1. SrSiO3 in Pm-3m, neutral O interstitial, 40-atom cell: HSE06@PBE calculated widest gap near the Fermi level 5.257 eV, calculated gap between filled and empty levels 5.257 eV
2. GeSi₂N₄ in P2₁/m, no. 11, neutral missing N atom (site 3 of 4), supercell of 28 atoms: DFT-PBEsol mean outward shift of the defect site's first shell of neighbours -0.072 Å, largest shift of a host atom 0.228 Å
3. Mg₄GaBi in R3̄m, no. 166, substitutional Ag on the Mg site (10-fold site), 1-in-16 replacement: PET-OMat-S (machine-learned potential) substitution energy 0.07 eV
4. hexagonal moly disilicide, neutral Li interstitial, 27-atom simulation cell, Mo-rich chemical potentials: AM05 (remark: doubtful: it includes the strain energy of another functional's geometry) formation energy 4.91 eV
5. GeSeS in Cc, no. 9: DFT-PBE formation energy -0.30 eV per atom
6. ZrTaC₂ in R3̄m, no. 166, neutral missing Ta atom, supercell size: 28 atoms, reference: pure elements: DFT-PBE formation energy 6.32 eV
7. gold (001) surface, 10.4 Å thick film: DFT-PBE work function 5.06 eV [experiment: work function = 5.47 eV (fcc, single crystal, (001) face)]
8. NiAl, (110) film, about 12 Å thick: DFT-PBEsol density of states within about 0.2 eV of the Fermi level 0.476 states/eV per atom
9. HgZnSSe (112̄0) surface in P3m1, no. 156, 8.1 Å thick film: DFT-HSE06 calculated band gap 2.18 eV
10. silver monoiodide (110) surface in Fm3̄m, no. 225, 12.7 Å thick film: DFT (LDA) electron affinity 4.39 eV
11. Ti₃W₃Al₂C₄ in P3̄m1, no. 164, substitutional Zr on the Ti site (6-fold site), 16.7% Zr substitution: DFT-r2SCAN density of states within about 0.4 eV of the Fermi level 0.391 states/eV per atom
12. W₂MoSi₆ (110) surface in Fmmm, no. 69, 7.8 Å thick film: DFT-PBE density of states within about 0.2 eV of the Fermi level 0.427 states/eV per atom
13. ScInAl₂O₆ in R3, no. 146, neutral missing In atom, supercell of 40 atoms: DFT-PBEsol mean outward shift of the defect site's first shell of neighbours 0.133 Å, largest shift of a host atom 0.183 Å
14. elemental ruthenium (111) surface in Fm3̄m, no. 225, 8.7 Å thick film: EAM (force field) surface energy 2.67 J/m²
15. NbMoS4 in Cm: PBE+D3(BJ) volume 17.6 Å³ per atom
16. AlTaN₂O in Cc, no. 9: MACE-MPA-0+D3(BJ) (machine-learned potential) (remark: doubtful: it relaxed to a cell whose proportions differ from the given one's by over 8%) formation energy -1.65 eV per atom
17. Li2NbBiO6 in R-3, (11-20) surface, 5.2 Å film: vdW-DF-cx calculated band gap 1.12 eV
18. L11 PtPd (112̄0) surface, 9.8 Å thick film: DFT-PBE density of states within about 0.2 eV of the Fermi level 2.006 states/eV per atom
19. AlN in Fm-3m: DFT-PBE lattice constant a 4.076 Å, density 4.020 g/cm³, mean distance to the nearest neighbour 2.038 Å, mean distance from Al to its 6 nearest neighbours 2.038 Å [experiment: a = 4.05 Å (rock-salt); AlN (point group 6mm, P63mc): density = 3.26 g/cm³]
20. HfTi₂N₃ in P3̄m1, no. 164, neutral Hf-on-Ti antisite, supercell of 24 atoms: LAK density of states within about 0.4 eV of the Fermi level 0.352 states/eV per atom
21. cobaltous fluoride in P4₂/mnm, no. 136, substitutional Fe on the Co site, 1-in-8 replacement: DFT-PBE (remark: doubtful: the moment doesn't fit the electron count, so bands are partly filled on this k-mesh) net spin moment of the cell 1.309 μB, largest spin moment on one atom 3.653 μB
22. Sn2WMoS8 in Pmm2, Al substituting for Sn (site 1 of 2), 1 in 4: optB88-vdW density of states within about 0.4 eV of the Fermi level 0.378 states/eV per atom
23. FeTeS in Pmn2₁, no. 31: AM05 formation energy -0.27 eV per atom
24. alpha-cesium fluorosulfinate (010) surface in Pnma, no. 62, 12.6 Å thick film: DFT-PBEsol electron affinity 2.15 eV